Calculated properties

According to r²SCAN+rVV10, Cs2NbI4Br2 [I4/mmm] has an average atomic basin volume of cesium from Bader analysis of 38.6 Å³, an average atomic basin volume of niobium from Bader analysis of 14.6 Å³, an average atomic basin volume of iodine from Bader analysis of 47.6 Å³ and an average atomic basin volume of bromine from Bader analysis of 38.1 Å³.